| Compound | System | Method | Remark | A_iso(⁷⁵As) [MHz] | ⁷⁵As anisotropic HFCC (A∥ − A_iso)/2 [MHz] |
|---|---|---|---|---|---|
| cubic gallium(III) arsenide | vacancy–Te defect pair (v(Ga)–Te(As)), charge 0, spin 1, about C3v symmetry, nucleus: As with 4 Ga at 2.45 to 2.47 Å, 4.11 Å from the atom with the most spin, mean of 3 alike | HSE06 | the ground state is unsure; probably depends on the cell's size; the isotropic part lacks core polarization; in a test radical the isotropic part was over 25% off the all-electron value | 4.08 | 6.21 |